Within one-shot HSE06 on r2SCAN+rVV10 orbitals and geometries, a free-standing (010) slab of polar orthorhombic (Pca21) ZrO2 with 4 cation layers (uncapped clean surfaces, c-axis polar) (remark: not checked against measurements) is found to have a specific surface energy (mean of both faces) of 1.73 J/m2, an E − E(bulk monoclinic P21/c) of 785.4 meV per cation and a parent bulk phase energy with the monoclinic (P21/c) bulk set to zero of 62.4 meV per cation.

a free-standing (110) slab of nonpolar orthorhombic (Pbcn) HfO2 with 4 cation layers (indices for (a, b, c) = (4.9, 5.7, 5.2) Å, 3 H2O(ads) per 39 Å² on each side) was studied in one-shot HSE06 on r2SCAN+rVV10 orbitals and geometries (remark: the same calculation in r2SCAN+rVV10 missed its lab check), where its specific surface energy (mean of both faces, relative to the crystal and free H2O at 0 K) equals -0.24 J/m2 and its reaction energy per H2O taken up by the bare film (negative if exothermic) equals -1.395 eV.